First-principles data

HSE06 ΔSCF on r²SCAN+rVV10 geometries gives a surface Si atom (bonded to 4 O, and to N of the adsorbate; 1.4 Å below the adsorbate-free surface's top heavy atom) beside intact adsorbed SiMe3(NHSiMe3) on amorphous SiO$_2$ after drying, with 1.4 free OH/nm² and exposed, strained Si centers (adsorption density 0.69 nm⁻²) (remark: its lab check passed, but had no case like this; one small patch, and a learned potential made the glass; the surface is metastable, as it has a lower form) an E$_B$(Si 2p3/2) (adsorbate-free surface E$_{vac}$ = 0, calibrated to one experimental line) of 109.15 eV and a Si 2p3/2 core-level shift with respect to the substrate line of 0.30 eV.

LAK ΔSCF on r²SCAN geometries predicts that a Ga atom (neighbours O at 1.84, 1.85, 1.85 and 1.90 Å; nearest metal Zn at 2.99 Å) in a-InGaZnO (In:Ga:Zn = 5:1:3) (defect-free, melt-quenched sample 4) (remark: not checked against measurements; a learned potential made the glass) has a Ga 2p core-level shift (CLS) from the mean Ga binding energy in the pristine film of -0.11 eV.